First-principles data

When a substrate-free HfO2 film 6 cation layers thick, cut parallel to the (101) plane of the tetragonal P42/nmc crystal (orientation given for a 3.6 × 3.6 × 5.2 Å bulk cell, uncapped, lutetium doping in the outermost cation plane, 2 Lu in place of Hf with 1 oxygen vacancy per 45 Å² cell) is calculated with r2SCAN+rVV10 (remark: this method missed its lab check; the doped film is only metastable; includes the doped film's leaving its phase with the dopants in the middle), the segregation energy from the film's middle (negative if favorable) is -0.098 eV per Lu.